Compound & Theory & Remark & Minimum adatom–O distance in the ground-state adsorption geometry [Å] & Height above the topmost atom of the clean surface at the most stable adsorption site [Å] & Bader partial charge at the energetically preferred site [e] & Size of the adatom's Hirshfeld spin moment at its lowest-energy binding site [Bohr magnetons] \\
\hline
single Rh adatom on clean α-Al2O3(0001) & r²SCAN+rVV10 & - & 2.11 & 1.67 & -0.06 & 1.07 \\
one Ag atom adsorbed on O-covered TiN(111) (1 ML O at the positions of the next N plane) & r²SCAN+rVV10 & an idealized termination & 2.39 & 1.74 & 0.73 & 0.00 \\